formula & space group & case & theory & remark & result & observed \\
\hline
rhombohedral ordered GaAs$_{0.4}$Sb$_{0.6}$ & R3m & (0001)-plane biaxial strain: +1.5% & vdW-DF & - & computed band gap 0.00 eV & - \\
CrN & I4/mmm & - & DFT-HSE06 & - & largest spin moment on one atom 2.728 μB & CrN (phase not stated): ordered moment = 2.4 μB (for Cr, 77 K) \\
orthorhombic Bi$_{2}$MgBa$_{2}$ & Cmc2$_{1}$ & - & DFT-r2SCAN & - & volume 40.5 Å³/atom & - \\
monoclinic InSe & C2/m & (100)-plane biaxial strain: -1% & HSE06+D3 & doubtful & hole mass (harmonic mean over directions) 0.337 m_e & unstrained InSe (γ, R3m): hole mass = 0.17 m_e (along c, photoluminescence) \\
hexagonal AlPtZr & P$\bar{6}$2m & -1% uniaxial deformation along [1$\bar{1}$00] & MS-B86bl & doubtful: the average over energy may be far from the value at the Fermi level itself, and can even change the other way & density of states within about 0.2 eV of the Fermi level 0.677 states/eV per atom & - \\
trigonal MnSrSO$_{6}$ & P312 & - & DFT-PBEsol & - & elastic Debye temperature 559.3 K & - \\
Ba2UCrO6 & Fm-3m & - & DFT-HSE06 & - & largest spin moment on one atom 2.807 μB & - \\
C7H8O2S & P-1 & - & rVV10 & doubtful & hole mass (harmonic mean over directions) 4.480 m_e & - \\
orthorhombic AlRh$_{3}$Pt & Imm2 & - & optPBE-vdW & - & formation energy -0.38 eV/atom & - \\
trigonal ZnCdSr$_{2}$O$_{2}$S$_{2}$ & P3m1 & - & LAK & - & electron effective mass 0.30 m_e & - \\
rhombohedral YOI & R$\bar{3}$m & (0001)-plane biaxial strain: +2.4% & SevenNet-l3i5+D3(BJ) (machine-learned potential) & - & volume 23.9 Å³/atom & - \\
monoclinic Ge$_{6}$Si$_{5}$C$_{5}$ & Cm & - & WC & - & density of states within about 0.4 eV of the Fermi level 0.230 states/eV per atom & - \\